Computed values

Formula & Space group & Theory & net magnetization [μ_B/atom] \\
\hline
Na$_{4}$SrAs$_{2}$ & R-3m & r²SCAN+rVV10 & 0.00 \\
BaMnI4 & I41/amd & r²SCAN+U & 0.00 \\
Ni$_{3}$IrO$_{6}$ & R3 & r²SCAN+U & 0.30 \\
YScAl$_{4}$ & F-43m & DFT (r2SCAN) & 0.00 \\
Na2MnTeO6 & P-31c & r²SCAN+U & 0.00 \\
Mg$_{2}$TaWN$_{5}$ & Cm & DFT (r2SCAN) & 0.00 \\
Na2ZnSi2O6 & Fdd2 & DFT (r2SCAN) & 0.00 \\
Na$_{3}$H$_{2}$(BH$_{4}$) & Cc & DFT (r2SCAN) & 0.00 \\
Gd$_{3}$Zr$_{2}$B$_{10}$ & P6/mmm & DFT (PBE) & 0.00 \\
potassium hexafluoroiridate(IV) (K$_{2}$IrF$_{6}$) & P-3m1 & DFT (PBE) & 0.11 \\
RbPd$_{2}$Tl & R-3m & DFT (r2SCAN) & 0.00 \\
Th$_{2}$OsTe$_{2}$ & P-3m1 & DFT (PBE) & 0.00 \\